According to PBEsol on HSE06 geometries, the lanthanum–copper complex (La_Hf–Cuᵢ) in baddeleyite-type hafnium dioxide (charge -1, spin 1/2, about C1 symmetry, nucleus: Cu with 3 O at 1.94 to 2.23 Å and 4 Hf at 2.59 to 2.77 Å, part of the defect and with the most spin) (remark: not checked against measurements; this charge is never the stable one) has a quadrupole coupling eQVzz/h of ⁶³Cu of -40.3 MHz.
According to PBEsol on HSE06 geometries, the nitrogen–copper complex (N_O–Cuᵢ) in α-aluminium oxide [R3̄c, No. 167] (charge -1, spin 1/2, about C1 symmetry, nucleus: Cu with 1 N at 1.93 Å, 3 O at 2.01 to 2.29 Å and 2 Al at 2.12 to 2.25 Å, part of the defect, 2.12 Å from the atom with the most spin) (remark: not checked against measurements; this charge is never the stable one) has a quadrupole coupling eQVzz/h of ⁶³Cu of 46.0 MHz.
At the PBEsol on HSE06 geometries level, the germanium–copper complex (Ge_Si–Cuᵢ) in diamond cubic elemental silicon (charge 0, spin 1/2, about C2v symmetry, nucleus: Cu with 9 Si at 2.42 to 2.76 Å and 1 Ge at 2.79 Å, part of the defect and with the most spin) (remark: not checked against measurements; probably depends on the cell's size) shows a quadrupole coupling eQVzz/h of ⁶³Cu of 0.90 MHz.